Ta$_{2}$SSe$_{3}$ (P3m1, No. 156), Br$_{\mathrm{Se}}$ defect (site 3 of 3), 1/12 substitution
functional: r²SCAN
density of states within about 0.4 eV of the Fermi level: 0.508 states/eV per atom

HfTi$_{2}$N$_{3}$ (P$\bar{3}$m1, No. 164), O$_{\mathrm{N}}$ defect (site 1 of 4), x_O = 16.7%
functional: RPBE
density of states within about 0.4 eV of the Fermi level: 0.424 states/eV per atom

Nb$_{2}$CS$_{2}$, nanosheet
functional: DFT-LDA
remark: doubtful
density of states within about 0.4 eV of the Fermi level: 0.268 states/eV per atom

WN(10$\bar{1}$0) surface (P6$_{3}$mc, No. 186), 10.0 Å slab
functional: r²SCAN
density of states within about 0.4 eV of the Fermi level: 0.565 states/eV per atom

Hf2S2SeTe (Pm), neutral F interstitial, 24-atom cell
functional: rev-vdW-DF2
density of states within about 0.4 eV of the Fermi level: 0.173 states/eV per atom

SnGe (R$\bar{3}$m, No. 166), Sb$_{\mathrm{Sn}}$ defect, 1/14 substitution
functional: BLYP
density of states within about 0.4 eV of the Fermi level: 0.205 states/eV per atom

Co$_{3}$Pt$_{2}$Cu$_{3}$ (P$\bar{4}$m2, No. 115), Ag$_{\mathrm{Pt}}$ defect (next to 8 Co and 4 Cu), x_Ag = 25%
functional: optB88-vdW
density of states within about 0.4 eV of the Fermi level: 1.008 states/eV per atom
spin polarisation near the Fermi level: -64.68 %
net spin moment of the cell: 10.96 μB
largest spin moment on one atom: 1.652 μB

CuAlSnO$_{4}$ (Imma, No. 74)
functional: DFT-LDA
density of states within about 0.4 eV of the Fermi level: 0.297 states/eV per atom
largest spin moment on one atom: 0.000 μB

PtAs(11$\bar{2}$0) surface (P6$_{3}$/mmc, No. 194), 5.8 Å slab
functional: GGA-PBE
remark: doubtful
density of states within about 0.4 eV of the Fermi level: 0.537 states/eV per atom

NbW$_{2}$MoS$_{8}$ (P$\bar{6}$m2, No. 187), W$_{\mathrm{i}}^{×}$ defect, 36-atom supercell
functional: vdW-DF
remark: doubtful: the cells may differ in a second way, such as a distortion that only some of them made, so their differences needn't come from the stated change
density of states within about 0.4 eV of the Fermi level: 0.361 states/eV per atom

TiVCo$_{2}$Si$_{2}$ (Pmn2$_{1}$, No. 31), Si$_{\mathrm{Co}}^{×}$ defect (site 2 of 2), 24-atom supercell
functional: r²SCAN
density of states within about 0.4 eV of the Fermi level: 0.634 states/eV per atom

SiGe$_{2}$C (P$\bar{4}$m2, No. 115)
functional: DFT-LDA
density of states within about 0.4 eV of the Fermi level: 0.060 states/eV per atom
energy of mixing from Ge3C and Si3C in the P-4m2 structure: 73.21 meV/atom

NbMo$_{2}$WSe$_{8}$ (Pmm2, No. 25)
functional: optB88-vdW
density of states within about 0.4 eV of the Fermi level: 0.334 states/eV per atom

CSi$_{3}$ (P3m1, No. 156)
functional: r2SCAN+D4
density of states within about 0.4 eV of the Fermi level: 0.171 states/eV per atom

beta-MoGe$_{2}$
functional: PW91
density of states within about 0.4 eV of the Fermi level: 0.270 states/eV per atom

Mg$_{3}$Ni$_{18}$Pt$_{2}$B$_{6}$ (Cm, No. 8), widely separated impurity pair
functional: GGA-PBEsol
remark: doubtful
density of states within about 0.4 eV of the Fermi level: 0.723 states/eV per atom

Sn2SiGe3 (P3m1), neutral Ge vacancy (next to 1 Ge and 3 Si), 24-atom cell
functional: GGA-PBEsol
density of states within about 0.4 eV of the Fermi level: 0.266 states/eV per atom

YRu$_{3}$B$_{2}$ (P6/mmm, No. 191), Ru$_{\mathrm{Y}}^{×}$ defect, 36-atom supercell
functional: GGA-PBEsol
density of states within about 0.4 eV of the Fermi level: 0.651 states/eV per atom

6R-CaSi$_{2}$ (R$\bar{3}$m, No. 166), La$_{\mathrm{Ca}}$ defect, 1/8 substitution
functional: GGA-PBE
density of states within about 0.4 eV of the Fermi level: 0.242 states/eV per atom

Hf$_{4}$S$_{2}$Se$_{3}$Te$_{3}$ (P3m1, No. 156)
functional: PBE+D3(BJ)
density of states within about 0.4 eV of the Fermi level: 0.216 states/eV per atom

VPt2Si3 (Pmc21), neutral Pt vacancy (next to 2 Pt, 5 Si and 3 V), 24-atom cell
functional: r²SCAN
density of states within about 0.4 eV of the Fermi level: 0.350 states/eV per atom

TiRuIr2O8 (Cmm2)
functional: GGA-PBE
density of states within about 0.4 eV of the Fermi level: 0.499 states/eV per atom

normal spinel NiAl$_{2}$O$_{4}$
functional: GGA-PBEsol
remark: doubtful
density of states within about 0.4 eV of the Fermi level: 0.415 states/eV per atom
spin polarisation near the Fermi level: -99.90 %

ZrAgCu$_{4}$ (F$\bar{4}$3m, No. 216)
functional: GGA-PBE
remark: doubtful: the k-mesh, or the interpolation on it, may be too coarse
density of states within about 0.4 eV of the Fermi level: 0.456 states/eV per atom